Computed values

With rev-vdW-DF2, we obtain for Cu(CH3N(CH3)CH2C(CH3)O) adsorbed on Cu(111) a net Bader charge on the adsorbate of 0.30 e, a work function change on adsorption (one adsorbate per 0.9 nm²) of -1.95 eV and a highest harmonic wavenumber of the adsorbate of 3054 cm-1.